Computed values

We ran r2SCAN+U on SnNi2O4 [Fd-3m] and found that its computed minimum vertical gap between the valence and conduction bands is 1.31 eV.

When In3ScS6 [I4_1/amd] is calculated with HSE06, the computed minimum vertical gap between the valence and conduction bands is 1.90 eV.

We ran HSE06 on Al2BeSiN4 [Pmn2_1] and found that its computed minimum vertical gap between the valence and conduction bands is 6.52 eV, its D_calc is 3.27 g/cm3 and its decomposition energy ΔE_d (compound minus competing phases) is 26 meV per atom.

We ran HSE06 on Ca5Te4S [Immm] and found that its computed minimum vertical gap between the valence and conduction bands is 2.51 eV.